First-principles data

Ag<sub>4</sub>BeF<sub>6</sub> [#9] by DFT-r2SCAN => electron density of states mass 0.64 m_e, effective density of conduction states at 300 K 1.3e+19 per cm³, distance to the next conduction band 1.34 eV, hole mass 7.0 m_e, hole density of states mass 11 m_e, effective density of valence states at 300 K 9.2e+20 per cm³
LiTlO [R-3m] by r2SCAN+rVV10 => electron mass (in the ab plane) 0.65 m_e, electron mass (along c) 3.3 m_e
Cs<sub>2</sub>Mg<sub>3</sub>ScF<sub>12</sub> [#166] by DFT-r2SCAN => states at the Fermi level 0.47 per eV per atom
BiZnO<sub>2</sub>F [#99] by r2SCAN shifted to the HSE06 gap => refractive index at 589 nm (across c) 2.09, refractive index at 589 nm (along c) 1.96
ZnSn<sub>2</sub>Bi [#160] by r2SCAN+rVV10 => plasma frequency 6.68 eV, rms Fermi velocity 10.5 ×10⁵ m/s, resistivity times mean free path 12.4 ×10⁻¹⁶ Ω m², lowest plasma frequency 5.97 eV, highest plasma frequency 7.92 eV, resistivity times mean free path along best axis 8.90 ×10⁻¹⁶ Ω m²
Rb<sub>2</sub>OsBr<sub>4</sub>Cl<sub>2</sub> [#12] by r2SCAN+rVV10 => hole mass (along b) 1.4 m_e, hole mass (at 23° from [101]) 29 m_e
Y4CuIn [C2/c] by DFT-r2SCAN => nearest neighbours (Y–Cu) 2.78 Å, nearest neighbours (Y–In) 3.21 Å
Y2CrN4 [P21/m] by r2SCAN+SOC => valence spin splitting 0.00 meV, valence spin splitting coefficient α 0.00 eV Å, conduction spin splitting 0.00 meV, conduction spin splitting coefficient α 0.00 eV Å